According to rev-vdW-DF2, carbon diffusion in the Mo lattice (remark: the same calculation in r2SCAN missed its lab check) has a migration barrier of the interstitial C of 1.26 eV.